* Ti2Co2SiGe (P21/m), 2 + 2 superlattice: PET-OMat-S (machine-learned potential) G_VRH 83.58 GPa, E_Hill 215.0 GPa, maximum zone-centre vibrational frequency of the computational cell 427.9 cm⁻¹, Hill-averaged Poisson ratio 0.286, v_L (polycrystal) 6.566 km/s, transverse elastic wave velocity in the polycrystal 3.595 km/s